Calculated properties

At the r2SCAN+D3(BJ) level, a sheet of BiSb$_{5}$Te$_{9}$ in Cm, No. 8 (1-layer-thick film) shows an IP of 5.12 eV.